DFT results

vdW-DF-cx predicts that a (10-10)-oriented ZrTa2C3 surface (No. 164) (11.0 Å film) has a work function of 4.1 eV.

DFT (LDA) predicts that a (11-20)-oriented ordered Hf0.75Ti0.25C surface (No. 166) (4.8 Å film) has a work function of 4.0 eV.

PBE+D3 predicts that the (100) surface of Mg2SnSiN4 (I-4) (7.1 Å film) has a work function of 5.2 eV.

DFT (PBEsol) gives a (110) slab of platinum dialuminide (about 8 Å thick, with In for the outermost Al) a work function of 4.4 eV.

PBE+rVV10L predicts that a (1 1 0)-oriented IrCuAl2 surface (No. 67) (8.7 Å film) has a work function of 4.8 eV.

DFT (r2SCAN) gives a substitutional In impurity at the Sn site (site 1 of 2) in a sheet of TaSn3Se8 (1 in 6) a work function of 5.7 eV.

DFT (LDA) gives a (001) slab of Cu3Al2 (about 10 Å thick ({103} on the underlying tetragonal axes), with In for the outermost Al) a work function of 4.3 eV.

DFT (PBEsol) gives a (0 1 0)-oriented FeNiB2 surface (No. 26) (7.8 Å film) (remark: doubtful) a work function of 5.3 eV.

DFT (PBE) gives a (111) slab of lanthanum dihydride (about 10 Å thick, with I for the outermost H) a work function of 4.1 eV.

PW91 gives the (0001) surface of Au2Cu (P-3m1) (6.6 Å film) a work function of 4.7 eV.

DFT (PBE) gives a (010) slab of titanium monosilicide (about 7 Å thick, with Al for the outermost Si) a work function of 4.3 eV.

rVV10 predicts that a (110) slab of Co2Pd (about 7 Å thick ({100} on the underlying cubic axes)) has a work function of 5.1 eV.

DFT (PBEsol) gives a (1 0 0)-oriented YMnAl surface (No. 129) (6.3 Å film) a work function of 3.5 eV.

r²SCAN+rVV10 predicts that the (010) surface of Fe3CoPdNi (Amm2) (3.6 Å film) has a work function of 4.6 eV.

DFT (r2SCAN) predicts that a (001) slab of NiFe (about 9 Å thick ({10-10} on the underlying hexagonal axes)) has a work function of 4.5 eV.

AM05 gives a (001) slab of WMo2Si6 (about 10 Å thick ({100} on the underlying tetragonal axes), with Ti for the outermost Mo) a work function of 4.0 eV.

DFT (PBE) predicts that a (0 1 0)-oriented Hf2CN surface (No. 59) (9.2 Å film) has a work function of 2.7 eV.

DFT (PBEsol) gives a (1 1 0)-oriented D03 TaW3 surface (9.0 Å film) a work function of 4.8 eV.

DFT (PBE) predicts that a (1 0 0)-oriented FeNi2 surface (No. 139) (6.3 Å film) has a work function of 4.3 eV.

DFT (PBEsol) gives a (1 0 0)-oriented VReSi4 surface (No. 12) (11.6 Å film) a work function of 4.5 eV.

DFT (PBEsol) gives a (1 0 0)-oriented LaRhSi3 surface (No. 107) (8.5 Å film) a work function of 4.0 eV.

r²SCAN+D3(BJ) predicts that a (1 1 0)-oriented ZrPtSn surface (No. 216) (13.6 Å film) has a work function of 4.2 eV.

DFT (r2SCAN) gives a (11-20)-oriented HfMoN2 surface (No. 187) (5.9 Å film) a work function of 3.9 eV.

DFT (PBEsol) gives a (11-20)-oriented zirconium carbosulfide MAX phase surface (8.5 Å film) a work function of 3.2 eV.

DFT (PBE) gives a substitutional I impurity at the Se site (site 1 of 3) in a sheet of HfSSe (1 in 9) (remark: doubtful) a work function of 5.0 eV.

DFT (LDA) gives a (10-11) slab of titanium monoxide (about 7 Å thick, with N for the outermost O) (remark: doubtful) a work function of 4.0 eV.

DFT (LDA) gives a (10-10) slab of PtSn (about 7 Å thick, with In for the outermost Sn) a work function of 4.3 eV.

DFT (PBE) gives the (010) surface of ZrTi2FeNi2 (P21/m) (6.2 Å film) (remark: doubtful) a work function of 3.8 eV.

DFT (PBE) predicts that a freestanding sheet of HfSeTe (remark: doubtful) has a work function of 4.7 eV.

DFT (PBE) gives a (1 0 0)-oriented ordered W0.5Mo0.5 surface (No. 65) (11.0 Å film) a work function of 4.0 eV.

DFT (PBE) gives the (010) surface of Zr2GaBi (Amm2) (5.9 Å film) a work function of 3.8 eV.

DFT (PBEsol) gives a (11-20) film of Y2C (about 7 Å thick) a work function of 2.8 eV.